orthorhombic CaSr$_{3}$Te$_{4}$ (Cmmm, No. 65), at 300 K
functional: r2SCAN+rVV10
a-axis phonon thermal conductivity κ$_{ph}$: 7.2 W/(m K)
b-direction phonon thermal conductivity k$_{ph}$: 6.6 W/(m K)
κ$_{L}$,c: 7.7 W/(m K)

orthorhombic TaAgS$_{3}$ (Cmcm, No. 63), at 300 K
functional: r2SCAN
κ$_{L}$: 4.4 W/(m K)
κ$_{L}$ (isotopically pure): 4.4 W/(m K)
lattice thermal conductivity of a polycrystal with 100 nm grains: 3.5 W/(m K)
phonon thermal diffusivity: 2.2 mm²/s
constant-volume heat capacity: 2.00 MJ/(m³ K)
heat-capacity-weighted anharmonic phonon linewidth as a percentage of frequency: 6.3

tetragonal GaInCu$_{2}$S$_{4}$ (I-42m, No. 121), at 300 K
functional: r2SCAN
a-axis phonon thermal conductivity κ$_{ph}$: 8.9 W/(m K)
b-direction phonon thermal conductivity k$_{ph}$: 8.9 W/(m K)
κ$_{L}$,c: 7.2 W/(m K)

B-type gadolinium pyrosilicate, at 300 K
functional: r2SCAN
a-axis phonon thermal conductivity κ$_{ph}$: 1.8 W/(m K)
b-direction phonon thermal conductivity k$_{ph}$: 1.9 W/(m K)
κ$_{L}$,c: 1.4 W/(m K)

cubic SnRuFeHf (F-43m, No. 216), at 300 K
functional: r2SCAN
κ$_{L}$: 18 W/(m K)
κ$_{L}$ (isotopically pure): 20 W/(m K)
lattice thermal conductivity of a polycrystal with 100 nm grains: 11 W/(m K)
phonon thermal diffusivity: 7.2 mm²/s
constant-volume heat capacity: 2.47 MJ/(m³ K)
heat-capacity-weighted anharmonic phonon linewidth as a percentage of frequency: 0.35

tetragonal Au$_{2}$Sr$_{5}$O$_{8}$ (I4/mmm, No. 139), at 600 K
functional: r2SCAN
a-axis phonon thermal conductivity κ$_{ph}$: 2.4 W/(m K)
b-direction phonon thermal conductivity k$_{ph}$: 2.4 W/(m K)
κ$_{L}$,c: 2.6 W/(m K)

monoclinic PdSe$_{2}$O$_{6}$ (P2$_{1}$/c, No. 14), at 300 K
functional: r2SCAN
a-axis phonon thermal conductivity κ$_{ph}$: 18 W/(m K)
b-direction phonon thermal conductivity k$_{ph}$: 8.1 W/(m K)
κ$_{L}$,c: 13 W/(m K)

monoclinic TaMnLaSrO$_{6}$ (Pc, No. 7), at 300 K
functional: r2SCAN+U
a-axis phonon thermal conductivity κ$_{ph}$: 3.0 W/(m K)
b-direction phonon thermal conductivity k$_{ph}$: 2.6 W/(m K)
κ$_{L}$,c: 3.1 W/(m K)